Lu2OSeF2 (space group R-3m), -1% biaxial strain in the (11-20) plane; HSE06; calculated band gap E_g: 3.87 eV
Al2CO (space group P-4m2), +4.5% biaxial strain in the (001) plane, other dimensions held; r²SCAN; calculated band gap E_g: 1.75 eV
ZrNi6Al intermetallic (space group P4/mmm), pressurized to 16 GPa; HSE06; calculated band gap E_g: 0.00 eV
GeSi2 (space group P3m1), +2.4% uniaxial strain along [0001]; HSE06; calculated band gap E_g: 1.05 eV